Computed values

Compound, Symmetry, System, Theory, Remark, Result
Co, Fm-3m, "free-standing 0.73 nm diameter [100] nanowire, 14 atoms per repeat", r2SCAN on rescaled PBEsol geometries, not checked against measurements, E − E_bulk per atom at 0 K 1.031 eV atom⁻¹; effective surface energy γ_eff at 0 K (excess energy per nominal area) 2.83 J m-2
cubic CoSi, No. 198, "freestanding 0.42-nm-diameter nanowire oriented along the [111] direction, 10-atom Co5Si5 repeat unit", r²SCAN, "not checked against measurements; partly reconstructed from the ideal cut; magnetic here, unlike the bulk, perhaps spuriously", E − E_bulk per atom at 0 K 1.572 eV atom⁻¹; effective surface energy γ_eff at 0 K (excess energy per nominal area) 2.51 J m-2
cubic RhAl, No. 221, "freestanding 0.57-nm-diameter nanowire oriented along the [111] direction, 10-atom Al5Rh5 repeat unit", PBEsol on rescaled r2SCAN geometries, not checked against measurements, E − E_bulk per atom at 0 K 1.515 eV atom⁻¹; effective surface energy γ_eff at 0 K (excess energy per nominal area) 2.63 J m-2
cubic Ag, No. 225, "unsupported 0.71-nm-thick nanosheet with (111) faces, made, 3-layer slab", r²SCAN, not checked against measurements, E − E_bulk per atom at 0 K 0.278 eV atom⁻¹; effective surface energy γ_eff at 0 K (excess energy per nominal area) 0.91 J m-2
cubic CoAl, No. 221, "unsupported 0.41-nm-thick nanosheet with (111) faces, made, 5-layer slab, Al-terminated on both sides", RPBE on rescaled PBEsol geometries, not checked against measurements, "energy per atom relative to the bulk crystal at 0 K (excess atoms referenced to Al metal) 0.626 eV atom⁻¹; excess energy normalised by nominal surface area (T = 0 K, extra atoms referred to aluminum metal) 1.75 J m-2"
cubic Cu, No. 225, "freestanding 0.76-nm-diameter nanowire oriented along the [110] direction, periodic cell containing 10 atoms", PBEsol on rescaled r2SCAN geometries, not checked against measurements, E − E_bulk per atom at 0 K 0.716 eV atom⁻¹; effective surface energy γ_eff at 0 K (excess energy per nominal area) 1.92 J m-2
orthorhombic IrSi, No. 62, "unsupported 0.55-nm-thick nanosheet with (100) faces, made, 6 atomic layers, Si termination top and bottom, bulk-truncated d_12(Si–Ir) = 1.00 Å", RPBE on rescaled r2SCAN geometries, not checked against measurements, E − E_bulk per atom at 0 K 0.740 eV atom⁻¹; effective surface energy γ_eff at 0 K (excess energy per nominal area) 2.28 J m-2
tetragonal NbAs, No. 109, "freestanding 1.25-nm-diameter nanowire oriented along the [100] direction, 24-atom Nb12As12 repeat unit", r²SCAN, "not checked against measurements; partly reconstructed from the ideal cut; magnetic here, unlike the bulk, perhaps spuriously", E − E_bulk per atom at 0 K 0.577 eV atom⁻¹; effective surface energy γ_eff at 0 K (excess energy per nominal area) 1.63 J m-2
cubic Nb, No. 229, "unsupported 0.67-nm-thick nanosheet with (111) faces, made, 7-layer slab", RPBE on rescaled r2SCAN geometries, not checked against measurements, E − E_bulk per atom at 0 K 0.764 eV atom⁻¹; effective surface energy γ_eff at 0 K (excess energy per nominal area) 2.22 J m-2
hexagonal MoP, No. 187, "freestanding 0.83-nm-diameter nanowire oriented along the [2-1-10] direction, 12-atom Mo6P6 repeat unit", RPBE on rescaled r2SCAN geometries, not checked against measurements, E − E_bulk per atom at 0 K 0.900 eV atom⁻¹; effective surface energy γ_eff at 0 K (excess energy per nominal area) 2.04 J m-2
Au, Fm-3m, "free-standing 1.75 nm thick (110) film, 12 atomic layers", r²SCAN, not checked against measurements, E − E_bulk per atom at 0 K 0.135 eV atom⁻¹; effective surface energy γ_eff at 0 K (excess energy per nominal area) 1.08 J m-2
PtAl, P213, "free-standing 0.42 nm diameter [111] nanowire, 8 atoms per repeat, as Al4Pt4", RPBE on rescaled r2SCAN geometries, not checked against measurements; partly reconstructed from the ideal cut, E − E_bulk per atom at 0 K 1.425 eV atom⁻¹; effective surface energy γ_eff at 0 K (excess energy per nominal area) 1.60 J m-2